At the HSE06 level, TlFe₂Br₆Cl₂ (P-3, #147) shows a theoretical minimum direct band gap of 1.75 eV and a theoretical band gap including spin-orbit coupling of 0.78 eV.
At the HSE06 level, C7H9AgF4O4S2 (P-1) shows a theoretical minimum direct band gap of 4.33 eV and a theoretical band gap including spin-orbit coupling of 4.27 eV.
According to HSE06, NiU₂O₆ (P321, #150) has a theoretical minimum direct band gap of 3.73 eV.
According to HSE06, SrAu₂F₁₂ (strontium hexafluoroaurate) (P-4m2, #115) has a theoretical minimum direct band gap of 3.90 eV, a theoretical band gap including spin-orbit coupling of 3.80 eV and a theoretical Eg^dir (with SOC) of 3.90 eV.